At the WC level, Na5LiS6 [Amm2, #38] ((010) in-plane biaxial strain of +2.4%) shows an orientationally averaged effective hole mass (harmonic average) of 0.968 m_e, a strain energy of 4.790 meV per atom and a direction-averaged in-plane stress σip (positive for tension) of 1.438 GPa. According to PBEsol, Co2MnTi [Fm-3m, #225] has a density ρ of 7.713 g/cm3, an average distance from each atom to its closest neighbor of 2.489 Å, a cell parameter a of 5.749 Å and an average nearest-neighbor distance at the 8-coordinate Ti site of 2.489 Å.